{"formula": "willemite-II N₄Si₃", "case": "neutral N-site vacancy, silicon-rich, 28 atoms/cell", "xc": "PET-OMat-S (machine-learned potential)", "E_f [eV]": 2.67}
{"formula": "BaBiSb₅Sr", "sg": "P4/mmm", "xc": "DFT (PBEsol)", "remark": "doubtful: the cell and its end members may not have kept one structure", "enthalpy of mixing ΔH_mix from the P4/mmm end members BaSrBi₆ and BaSrSb₆ [meV atom⁻¹]": 0.345}
{"formula": "C₅Ge", "sg": "P3m1", "case": "(112̄0)-oriented surface, thickness t = 4.1 Å", "xc": "rev-vdW-DF2", "remark": "doubtful: it includes the strain energy of another functional's geometry", "surface formation energy [J/m²]": 1.58}
{"formula": "Au₄Ti", "sg": "I4/m", "case": "(001)-oriented surface, thickness t = 7.9 Å", "xc": "DFT (PBE)", "remark": "doubtful: it includes the strain energy of another functional's geometry", "surface formation energy [J/m²]": 1.31}
{"formula": "Ga₂O₃", "sg": "R3̄", "case": "(112̄0)-oriented surface, thickness t = 7.6 Å", "xc": "PBE+D3", "remark": "doubtful: it includes the strain energy of another functional's geometry", "surface formation energy [J/m²]": 1.25}
{"formula": "B₂Mo₃", "sg": "P4/mbm", "case": "Ga incorporated on the B sublattice, 1 of 12 replaced", "xc": "r2SCAN+SOC", "D(E) averaged from about 0.4 eV below to about 0.4 eV above E_F [states/eV per atom]": 0.503}
{"formula": "SrSO3", "sg": "P21/m", "case": "B substituting for S, 1 in 6", "xc": "DFT (PBEsol)", "net spin magnetisation per cell [Bohr magnetons]": 0.996, "highest spin magnetic moment among all atomic sites [Bohr magnetons]": 0.152}
{"formula": "Hf₂O₈SiTi", "sg": "I4̄m2", "xc": "MACE-MPA-0+D3(BJ) (machine-learned potential)", "enthalpy of mixing ΔH_mix from the I41/amd end members HfSiO₄ and HfTiO₄ [meV atom⁻¹]": 8.451}
{"formula": "Cd₂S₂SeZn", "sg": "I4̄m2", "case": "(100)-oriented surface, thickness t = 6.1 Å", "xc": "rev-vdW-DF2", "ionisation energy [eV]": 5.71}
{"formula": "Ga5AlP6", "sg": "P3m1", "case": "Cd substituting for Al, 1 in 4", "xc": "PBE+D3", "remark": "doubtful: a missing or small moment may come from starting with too little spin, or none", "net spin magnetisation per cell [Bohr magnetons]": 0.000, "highest spin magnetic moment among all atomic sites [Bohr magnetons]": 0.000}
{"formula": "BaPt₃Sb₃Sr₂", "sg": "R32", "xc": "DFT (PBEsol)", "average volume per atom [Å³ per atom]": 27.1}
{"formula": "dhcp Pd", "case": "(0001)-oriented surface, thickness t = 15.8 Å", "xc": "LDA+SOC", "calculated E_g [eV]": 0.00, "experiment": "bulk Pd (phase not stated): band gap 0 eV (a metal, no gap)"}
{"formula": "ordered AgAl₀.₂₅In₀.₇₅Te₂", "sg": "C2", "xc": "DFT (PBE)", "average volume per atom [Å³ per atom]": 34.1}
{"formula": "ordered W₀.₅Mo₀.₅Se₂", "sg": "P3̄m1", "case": "Sb incorporated on the W sublattice, 1 of 6 replaced", "xc": "PBE+D3(BJ)", "remark": "doubtful", "net spin magnetisation per cell [Bohr magnetons]": 0.119, "highest spin magnetic moment among all atomic sites [Bohr magnetons]": 0.040}
{"formula": "ordered Si₁.₅Ge₀.₅CO₂", "sg": "C2", "case": "free-standing 2D crystal, 1 ML", "xc": "DFT-LDA", "remark": "doubtful", "E_vac − E_CBM [eV]": 4.79}
{"formula": "CoPtSi₄", "sg": "R3̄m", "case": "(112̄0)-oriented surface, thickness t = 5.9 Å", "xc": "MACE-MPA-0 (machine-learned potential)", "surface formation energy [J/m²]": 1.35}
{"formula": "wurtzite SeZn", "case": "(101̄0)-oriented surface, thickness t = 10.3 Å", "xc": "HSE06@PBE", "calculated E_g [eV]": 2.74, "experiment": "bulk SeZn (wurtzite, P63mc): band gap 2.8 eV (0 K, direct)"}
{"formula": "O₃SnZn", "sg": "R32", "case": "neutral Zn on the Sn site, relative to the pure elements, supercell of 40 atoms", "xc": "DFT (PBEsol)", "E_f [eV]": 4.02}
{"formula": "rock-salt HfN", "sg": "Fm-3m", "case": "neutral N vacancy, 32-atom cell", "xc": "TPSS", "D(E) averaged from about 0.4 eV below to about 0.4 eV above E_F [states/eV per atom]": 0.319}
{"formula": "In2Ga3N5", "sg": "C2", "case": "neutral N vacancy (site 1 of 3), 30-atom cell, from the pure elements", "xc": "MACE-MPA-0 (machine-learned potential)", "E_f [eV]": 2.56}
{"formula": "ordered GeS₀.₅Te₀.₅", "sg": "Cm", "case": "In incorporated on the Ge sublattice (site 1 of 2), 1 of 18 replaced", "xc": "AM05", "remark": "doubtful: it includes the strain energy of another functional's geometry", "ΔE_sub [eV]": -0.16}
{"formula": "In3PAsSb", "sg": "Cm", "xc": "DFT (PBEsol)", "lattice constant a [Å]": 14.45, "unit-cell edge length b [Å]": 4.354, "lattice parameter c [Å]": 6.157, "D_calc [g/cc]": 5.420, "avg. NN distance r_NN [Å]": 2.611, "angle between the a and c axes of the conventional cell [°]": 115.2}
{"formula": "Ag₂Al₃", "sg": "P3̄m1", "xc": "DFT (PBEsol)", "D(E) averaged from about 0.4 eV below to about 0.4 eV above E_F [states/eV per atom]": 0.301}
{"formula": "ordered PtS₀.₄Se₁.₆", "sg": "P3̄m1", "case": "neutral Se on the S site, simulation box of 45 atoms", "xc": "PBE+D3(BJ)", "D(E) averaged from about 0.4 eV below to about 0.4 eV above E_F [states/eV per atom]": 0.253}